O vacancy in the vicinity of the a-SiO2/a-ZrO2 interface, 5.6 Å into the amorphous SiO2 from interface 2, at a site bonded to 2 Si, Fermi level at the VBM of amorphous ZrO2, against O2 molecules / hybrid DFT (HSE06) (remark: one site in one model; not checked against measurements) / E^f (q = 0): 4.83 eV
monoclinic HfO2 (P21/c), calcium–lithium defect pair (Ca_{Hf}–Li_{i}), charge 0, spin 1/2, about C1 symmetry, nucleus: O with 3 Hf at 2.11 to 2.15 Å and 1 O at 2.29 Å, 2.29 Å from the atom with the most spin / PBEsol on HSE06 geometries (remark: this charge is never the stable one) / ¹⁷O Fermi contact term: -35.4 MHz / ¹⁷O dipolar hyperfine coupling T (A∥ = a_iso + 2T): -54.9 MHz / ¹⁷O C_Q: -5.33 MHz / integrated spin magnetization in the atom's Voronoi volume: 0.352 electrons